Mg6SbAs3 [Cm]; PET-MAD-S 1.6 (machine-learned potential); bulk modulus K: 48 GPa